DFT results

Calculations on triclinic Cd₄GaP₇ (#1) (middle dopant–dopant configuration) with HSE06 yield a lattice constant a of 7.559 Å, a lattice constant b of 7.562 Å, a lattice constant c of 10.11 Å and a shortest distance between the two Ga atoms of 3.398 Å.
Calculations on H substituting for O (site 1 of 4) in Mg2SiO4 (Cmc21) (1 in 24) with HSE06 yield a lattice constant a of 2.796 Å, a lattice constant b of 9.341 Å, a lattice constant c of 9.373 Å, a mean distance from the doped site to its 4 nearest neighbours of 2.007 Å and a change in volume per atom of 1.131 %.
Calculations on vanadium substituting for titanium in monoclinic Sc₃Ti₂TaN₆ (#12) (1/6 substitution) with PBEsol yield a lattice constant a of 5.301 Å, a lattice constant b of 9.179 Å, a lattice constant c of 5.348 Å, a mean distance from the doped site to its 6 nearest neighbours of 2.143 Å and a change in volume per atom of -0.444 %.
Calculations on Bi_Hf in rhombohedral CaLa₂HfO₆ (#146) (1/4 substitution) with HSE06 yield a lattice constant a of 5.936 Å, a lattice constant c of 14.92 Å, a mean distance from the doped site to its 6 nearest neighbours of 2.224 Å and a change in volume per atom of 1.803 %.
Calculations on Si_Al (10-fold site) in tetragonal NiAl₅ (#140) (1/40 substitution) with r²SCAN yield a lattice constant a of 6.162 Å, a lattice constant c of 9.739 Å, a mean distance from the doped site to its 10 nearest neighbours of 2.638 Å and a change in volume per atom of -0.420 %.
With r²SCAN, we obtain for tetragonal MgZr₆Al (#123) a lattice constant a of 4.434 Å and a lattice constant c of 8.831 Å.
With r²SCAN, we obtain for Cu substituting for Ru (site 1 of 4) in Ru7Ir3 (P-6m2) (4.76% Cu) a lattice constant a of 2.708 Å, a lattice constant c of 21.54 Å, a mean distance from the doped site to its 12 nearest neighbours of 2.682 Å and a change in volume per atom of -0.296 %.
With PBEsol, we obtain for Ga_Sn (site 1 of 3) in orthorhombic PdSn₅ (#69) (1/20 substitution) a lattice constant a of 9.386 Å, a lattice constant b of 9.381 Å, a lattice constant c of 13.21 Å, a mean distance from the doped site to its 10 nearest neighbours of 3.126 Å and a change in volume per atom of -1.834 %.